Simulation summary

Zn2YLaAs2O2 (space group #99), at 600 K
functional: r2SCAN
third- to second-order force ratio F_3/F_2 in percent at classical thermal displacements: 25
four-phonon percentage of the total scattering rate of heat-carrying phonons: 14
wave-like tunneling share of κ_L in percent: 10

RhScMgO4 (space group #74), at 600 K
functional: r2SCAN
lattice thermal conductivity κ_L of an individual 100 nm crystallite along the a axis: 8.9 W/m·K
lattice thermal conductivity along the b axis within a single 100 nm grain: 11 W/m·K
lattice thermal conductivity along the c axis within a single 100 nm grain: 7.2 W/m·K